Within r2SCAN meta-GGA, ScTa4N5 [#166] is found to have a magnetic moment of 0.00 μB/atom.